DFT results

Task: estimate the optB88-vdW//rev-vdW-DF2 result for the reaction Ti(N(CH3)2)3(Cp)* → Ti(N(CH3)2)3* + (Cp)* on Si-terminated C54-TiSi2(111) precovered with 3.3 N(CH3)2 per nm² (simulation cell of 1.82 nm² in the surface plane) (remark: the same calculation in rev-vdW-DF2 missed its lab check on clean surfaces' barriers; it binds differently on the clean surface).
Answer: change in apparent activation energy relative to the clean surface, both measured from the gas phase 1.53 eV

Task: estimate the r2SCAN on HSE06 geometries result for a pair made of an arsenic-on-gallium antisite and the hydrogen interstitial in zinc-blende gallium(III) arsenide (F$\bar{4}$3m, No. 216) (charge 0, spin 1/2, about C3v symmetry, nucleus: Ga with 4 As at 2.44 to 2.45 Å, 2.45 Å from the atom with the most spin, mean of 6 alike) (remark: this charge is never the stable one; rough, as it's sensitive to the k-mesh; the isotropic part lacks core polarization; in a test radical the isotropic part was over 25% off the all-electron value).
Answer: ⁶⁹Ga isotropic hyperfine coupling -11.5 MHz and anisotropic part (A∥ − a$_{iso}$)/2 of the ⁶⁹Ga hyperfine interaction 0.55 MHz

Task: estimate the r2SCAN result for Ga$_2$O$_3$ (gallia) (R$\bar{3}$c, No. 167) (corundum prototype, shear system (0001)[2$\bar{1}$$\bar{1}$0], all other strains free to relax).
Answer: E$_{strain}$ at shear strain γ = 15.1% 51.7 meV/atom, E$_{strain}$ at shear strain γ = 15.8% 55.3 meV/atom, E$_{strain}$ at shear strain γ = 16.2% 57.9 meV/atom, E$_{strain}$ at shear strain γ = 16.6% 60.4 meV/atom and E$_{strain}$ at shear strain γ = 17.5% 63.4 meV/atom

Q: What does LAK on r2SCAN geometries give for a Ga atom (bonded to 4 O; 3.27 Å from the defect) at an O vacancy (charge +2; the missing O was bonded to 3 Ga; nearest metals Ga at 1.7 Å, Ga at 1.9 Å, Ga at 2.5 Å, Ga at 3.3 Å and Zn at 3.3 Å) in amorphous gallium zinc oxide with an atomic Ga:Zn ratio of 2:1 (remark: such values missed their lab check; a learned potential made the glass; includes a lasting rearrangement of the glass)?
A: The ⁷¹Ga quadrupole coupling constant (C_Q) is 20.5 MHz.

Q: What does r2SCAN+rVV10 give for complex of Ni_W and a nearby H adatom in unsupported monolayer 2H-WSe$_2$ (remark: not checked against measurements)?
A: The association energy for neutral defects (energy released on pairing) is 2.13 eV.

Q: What does PBEsol on r2SCAN+rVV10 geometries give for Ruddlesden-Popper-type Sr$_5$Ti$_4$O$_{13}$ in which Sr is partly replaced by La and Na (2 and 2, respectively, per 2 formula units) (minimum-energy arrangement found, unstressed, space group P1, Ruddlesden-Popper parent axes a ≤ b) (remark: not checked against measurements; its symmetry isn't settled)?
A: The ⟨Z*$_{aa}$⟩ of O is -3.05 e, the average Born effective charge of O along the b axis is -3.05 e and the mean O Born charge Z* parallel to the c axis is -2.70 e.

Task: estimate the optB88-vdW//rev-vdW-DF2 result for the elementary step Si$_2$H$_6$* → 2 SiH$_3$* on a Mo$_3$Si(110) slab with Si termination and 3.0 CO/nm² precoverage (simulation cell of 1.35 nm² in the surface plane) (remark: not checked against measurements; an adsorbate has partly split).
Answer: reaction energy with each species adsorbed separately -0.52 eV

Task: estimate the RPBE//rev-vdW-DF2 result for the elementary step SiH$_3$Cl* → SiH$_2$Cl* + H* on RuSi(110) (CsCl structure, Ru/Si termination) precovered with 14.4 Si nm⁻² (simulation cell of 0.97 nm² in the surface plane).
Answer: TS energy vs. gas-phase reactant 1.07 eV

Task: estimate the LDA + Kubo-Greenwood on PBEsol geometries result for silicon atoms randomly occupying aluminum lattice sites in CuAl$_2$ (copper dialuminide) (I4/mcm, No. 140) (concentration 9% on the aluminum sublattice, 6.2 per 100 sites overall, frozen ions, orientationally averaged).
Answer: ρ$_0$ 7.4 uOhm cm and ρ$_{res}$/c (c = defect concentration) 1.2 μΩ cm per % of sites

Q: What does RPBE//r2SCAN+rVV10 give for the reaction ZrI4* → ZrI4(g) at the added Zr atom (originally bonded to 6 F) on β-ZrF$_4$(100) with one added ZrF$_4$ unit (lateral cell area of 1.54 nm²) (remark: not checked against measurements)?
A: The E$_{des}$ of the etch product is -1.02 eV.

Task: estimate the HSE06 result for interstitial O near the interface of HfO2/SiO2 on Si(110) (4.1 Å into the amorphous HfO2 from interface 3, the second interface of SiO2 with HfO2, bonded to 2 Hf + 1 O at charge 0, bonded to 3 Hf at charge -2, Fermi level at the VBM of Si, against O2 molecules) (remark: one site in one model; the defect moves or rebonds away from this site; its depth differs with its charge; not checked against measurements).
Answer: defect formation energy in charge state -2 -2.28 eV

Q: What does PBEsol ΔSCF on HSE06 geometries give for a Si atom (bonded to 3 C at 1.90 to 1.91 Å and 1 Si at 2.59 Å; 2.8 Å from the defect's centre; 0.5 Å into the 4H-SiC from the interface at the Si face (0001) of 4H-SiC) at an O vacancy with added 2 H (charge +2; 1.2 Å into the amorphous SiO2 from the interface at the Si face (0001) of 4H-SiC) in a stack of SiO$_2$/4H-SiC (polar faces) (remark: atoms' shifts narrowly missed their lab check; one small model of the interface; the passivant doesn't stay bonded at the defect; the frozen core made Si's shifts 12% too large in test molecules)?
A: The Si 2p BE shift (reference: mean peak position inside defect-free 4H-SiC) is 1.14 eV, the initial-state Si 2p CLS vs. the mean line of the defect-free 4H-SiC interior is 1.22 eV and the final-state shift ΔE$_{final}$(Si 2p) vs. the mean line inside defect-free 4H-SiC is -0.08 eV.

Task: estimate the rev-vdW-DF2 on r2SCAN+rVV10 geometries result for the reaction Si-H + CH3OH → Si-OCH3 + H2 of one molecule with one Si-H bond in hydrogenated amorphous silicon, with 10% H (modelled as H12Si108) (at one 1.49 Å bond picked as typical, with the attacked Si bonded to 1 H and 3 Si, and the leaving H to 1 Si) (remark: barely checked against measurements; a learned potential made the glass; probably about 0.2 eV too low, to judge by coupled cluster on molecules).
Answer: activation energy relative to the molecule's lowest-energy state next to the bond 2.09 eV

Q: What does r2SCAN on HSE06 geometries give for a pair made of sulfur at the oxygen position and zirconium at the hafnium position in monoclinic hafnium dioxide (charge -1, spin 1/2, on the O site with 3 Hf at a mean 2.08 Å, about C1 symmetry, nucleus: Zr with 6 O at 2.18 to 2.28 Å and 1 S at 2.40 Å, part of the defect and with the most spin) (remark: hardly checked against measurements for such a metal; the orbital term is left out, and may be large; the isotropic part lacks core polarization; in a test radical the isotropic part was over 25% off the all-electron value)?
A: The ⁹¹Zr anisotropic hyperfine coupling constant b (A∥ = a + 2b) is 10.3 MHz.

Q: What does optB88-vdW//rev-vdW-DF2 give for the conversion of adsorbed Ti(N(CH$_3$)$_2$)2(NH$_3$)Cl$_2$ into adsorbed Ti(N(CH$_3$)$_2$)2(NH$_3$)Cl plus adsorbed Cl on the (100) surface of TiN terminated by both N and Ti (remark: this method puts whole depositions too far uphill)?
A: The reaction energy with each species adsorbed separately is 0.97 eV.

Task: estimate the PBEsol on HSE06 geometries result for a pair made of silver at the zinc position and lithium at the zinc position in wurtzite zinc(II) oxide (charge -1, spin 1/2, about Cs symmetry, nucleus: O with 3 Zn at 1.94 to 1.95 Å and 1 Ag at 2.31 Å, 2.31 Å from the atom with the most spin, mean of 2 alike).
Answer: ¹⁷O isotropic hyperfine coupling constant -18.8 MHz, ¹⁷O anisotropic hfi parameter (A∥ − a)/2 -13.5 MHz and Voronoi spin population of the atom 0.084 electrons